Formula	Symmetry	Case	Theory	Remark	Result
Rh	-	r2SCAN-optimized geometry	r2SCAN + Boltzmann transport with a constant relaxation time	this method missed its lab check on Hall coefficients for a constant mean free path	low-field Hall coefficient R_0 at T = 295 K 0.652 ×10⁻¹⁰ m³/C
ZnGaInO4	P2/m	P_{O} center, Ga and Zn ordered in rows, charge +2, spin 1/2, on the O site with 2 Ga and 2 Zn at a mean 2.03 Å, about C1 symmetry, nucleus: P with 1 O at 1.61 Å, 1 Zn at 2.30 Å and 2 Ga at 2.32 Å, part of the defect and with the most spin	DFT-HSE06	this charge is never the stable one; the isotropic part lacks core polarization	isotropic ³¹P hyperfine coupling constant 110 MHz; ³¹P dipolar HFC A_dip (A∥ = A_iso + 2A_dip) 209 MHz
the aqueous cleavage of the Si-N bond of Si(NH2)3-NHSiH3 (a cluster model of silicon nitride) by H3PO4 with H3O⁺	-	3 further explicit waters, etchant at 1 mol/L, its parts already together, associative path	B3LYP-D4/C-PCM	this method missed its lab check; probably overstates the barrier, as another protonated group would leave first; ωB97M-V's Si-N barriers are far below those from measured etch rates	free energy difference at 25 °C between the two points that fix the ωB97M-V barrier (upper minus lower) 38.2 kJ mol⁻¹
solid C2H4Cl6Ge2 (SMILES [Cl][Ge]([Cl])([Cl])[CH2][CH2][Ge]([Cl])([Cl])[Cl])	-	molecular solid, P21/c, 2 f.u. per primitive cell, assumed isostructural with the silicon analogue	r2SCAN-D4//rev-vdW-DF2	the same calculation in rev-vdW-DF2 missed its lab check on differences between like compounds	sublimation energy at 0 K without ZPE 82.1 kJ mol⁻¹; subl. enthalpy (298 K) 77.6 kJ mol⁻¹; D4 dispersion contribution to the static sublimation energy 52.6 kJ mol⁻¹
bare MgO (100) substrate	-	C atom (bonded to 3 H and C; one of 4 alike) of intact adsorbed Zr(NEtMe)4, surface coverage 0.71 nm⁻²	PBEsol ΔSCF on r2SCAN+rVV10 geometries	its lab check passed, but had no case like this	C 1s binding energy (referenced to the vacuum level of the adsorbate-free surface, calibrated to one measured line) 289.27 eV
a-InGaZnO (In:Ga:Zn = 4:2:3)	-	O atom (bonded to 2 In and 2 Zn; 2.70 Å from the defect) at interstitial H (charge -1; as H on metal; nearest metals Zn at 1.6 Å, Zn at 2.0 Å, Ga at 2.5 Å, In at 3.2 Å and In at 3.2 Å)	DFT-r2SCAN	not checked against measurements; a learned potential made the glass; usually not the lowest form at this charge; without the cell's charged background, about 0.2 eV higher per unit of positive charge; with the core hole its sign may differ	O 1s BE shift (initial state only) vs. mean O BE of the defect-free film -0.09 eV; ΔE_B(O 1s, initial state) with respect to the same site in the defect-free cell -0.40 eV
gas-phase dissociative electron attachment e⁻ + GaCl(NMe3) → GaCl⁻ + NMe3	-	-	CCSD(T)//ωB97X-D3(BJ)	not checked against measurements	thermochemical threshold at 0 K 0.41 eV
gaseous AlCl(OtBu)	-	name: (tert-butoxo)chloroaluminium	ωB97X-D3(BJ)	-	distance between Al and Cl 2.120 Å; distance between Al and O 1.678 Å; bond angle ∠(Cl–Al–O) 121 deg
H loss from CH3CHC* to give CH2CHC* and H* on the Si-terminated (210) facet of HfSi (axis convention b < c < a)	-	-	optB88-vdW//rev-vdW-DF2	not checked against measurements	surface reaction energy ΔE, each adsorbate in its own cell 0.13 eV
Ga6La	P4/nbm	r2SCAN-optimized geometry	LAK	-	ballistic conductance per unit area across the (001) plane 0.145 ×10¹⁵ S/m²; ballistic conductance per unit area across the (100) plane 0.259 ×10¹⁵ S/m²; ballistic conductance per unit area across the (110) plane 0.293 ×10¹⁵ S/m²; ballistic conductance per unit area across the (101) plane 0.229 ×10¹⁵ S/m²; ballistic conductance per unit area across the (111) plane 0.264 ×10¹⁵ S/m²
interstitial Mn in amorphous SiO2	-	charge state +3, E_F at midgap, averaged over the lowest-energy site of each cell	HSE06 on r2SCAN geometries	not checked against measurements; a learned potential made the glass	solution energy relative to a free manganese atom 3.34 eV
V_O + H near the interface of a-Al2O3 on a-InGaZn4O7	-	at a depth of 2.2 Å in amorphous InGaZn4O7 from interface 1	HISS	one site in one model; a lower structure may be missing; the passivant doesn't stay bonded at the defect; includes a wider rearrangement of the stack; its depth differs with its charge; not checked against measurements	E_b(H) at E_F = E_V of a-InGaZn4O7 (vs. free H atom, E_b > 0 means bound) 5.20 eV; detachment energy of hydrogen as a free atom when the Fermi level lies at midgap of amorphous InGaZn4O7 3.50 eV
diffusion of the pair of substitutional S and a vacancy on Al sites along the Σ5 (310)[001] symmetric tilt grain boundary in L12 Al3Sc	-	-	DFT-r2SCAN	not checked against measurements	migration energy barrier in the [001] direction 1.63 eV; migration energy barrier in the [1-30] direction 2.28 eV; lowest activation energy for migration along the boundary minus that in the bulk 0.23 eV; migration barrier in the easiest direction minus the bulk's, plus the segregation energy -2.29 eV
thermal ALD of Mo on Mo(110) from Mo(CO)6, then O2, then NH3	-	doses: 10 Pa for 2 s then 100 Pa for 10 s then 100 Pa for 10 s, with 5 s purges	a mean-field microkinetic model on r2SCAN+rVV10//rev-vdW-DF2 (worse than guessing on published processes)	this model missed its lab check; the model has no sink for the precursor's carbon, so any that stays limits growth; saturation is unsure, as dense layers rebuild the surface; unlimited, CVD-like growth from an endless supply of gas, with solid C favoured	net number of Mo atoms deposited per unit area per cycle at 400 °C 100000 atoms/nm²
C3H6O3(aq) ⇌ H⁺(aq) + C3H5O3⁻(aq)	-	ligand, in any protonation state: L-lactate	ωB97M-V/SMD//B3LYP-D4 with 12 explicit outer waters	the method's mean absolute error on like measurements is 1.1 log units	pK_a at 25 °C 2.3; standard-state reaction Gibbs free energy (25 °C) 13.3 kJ mol⁻¹
AlIr	Pm-3m	diffusion of interstitial O	r2SCAN+rVV10 on rescaled r2SCAN geometries	not checked against measurements; the real crystal is probably full of vacancies, unlike this ideal one	E_m (3D diffusion, without ZPE) 0.24 eV; 3D diffusion barrier with r2SCAN zero-point correction 0.21 eV
tetragonal SrTiO3	I4/mcm	vacancy of Sr next to interstitial H, charge 0, spin 1/2, about C1 symmetry, nucleus: H with 1 O at 0.97 Å, part of the defect, 3.6 Å from the atom with the most spin	DD-PBE0 on HSE06 geometries	this charge is never the stable one; some of the distortion may be the host's own	isotropic hyperfine constant a of the ¹H nucleus 0.00 MHz; T(¹H) (A∥ = A_iso + 2T) 1.38 MHz; atomic spin population (Voronoi partitioning) 0.000 electrons
gas-phase dissociative electron attachment e⁻ + NiCp2 → NiCp⁻ + Cp	-	-	r2SCAN-D4//ωB97X-D3(BJ)	not checked against measurements; a ground state's spin is unsure	thermochemical threshold at 0 K 2.90 eV
gas-phase DEA reaction ZnHCl + e⁻ → ZnCl + H⁻	-	-	CCSD(T)//ωB97X-D3(BJ)	not checked against measurements	thermochemical threshold at 0 K 2.71 eV
cubic In2O3	-	Mo_{In} center, In(C2) site, q = +3, without phonon-carrier scattering, n_def = 1e20 cm⁻³	PBEsol (partly with r2SCAN force constants) + T-matrix and Boltzmann transport	the same calculation in r2SCAN missed its lab check on dopants that give free carriers; the defect's scattering is probably a little low	decrease in the lattice contribution to the thermal conductivity at 300 K 19 %; extra thermal resistivity at T = 300 K 19 m K/kW
monoclinic HfO2	P21/c	vacancy of O next to a vacancy of O, in its lowest form at each charge	DFT-r2SCAN	the pair may not be bound; not checked against measurements	trap level E_t − E_v (2+/1+) 2.82 eV; pressure derivative of the (+2/+1) level position above the valence-band maximum -12 meV/GPa; pressure derivative of the (+2/+1) level depth below the conduction-band minimum 18 meV/GPa
monoclinic (P21/c) HfO2 with Zr on 25% of the cation sites	-	stress-free, one quasi-random Hf24Zr8O64 cell	DFT-r2SCAN	not checked against measurements	energy relative to the polar orthorhombic Pca2_1 phase -58.7 meV per formula unit
AlN (wurtzite), Ga content 50% of cation sites	-	cell and ions relaxed to zero stress, single Al24Ga24N48 SQS cell	DFT (LDA)	-	a 3.119 Å; cell length c 5.053 Å
reaction Al(CH3CH(CH2)CH3)3Cl* + CoCl* → Al(CH3CH(CH2)CH3)2Cl* + Co(CH3CH(CH2)CH3)Cl* on Al/Co-terminated CoAl(110)	-	-	harmonic transition-state theory on RPBE//rev-vdW-DF2	the program warned about an electronic state; may include the slab's own magnetism; further bonds break past the saddle	log10 of the forward reaction rate per site in s⁻¹ at unit coverages and 200 °C 4.3; log10 of the forward reaction rate per site in s⁻¹ at unit coverages and 300 °C 5.7; log10 of the forward reaction rate per site in s⁻¹ at unit coverages and 400 °C 6.8; log10 of the reverse rate constant in s⁻¹ at 300 °C, per site at unit coverages 4.4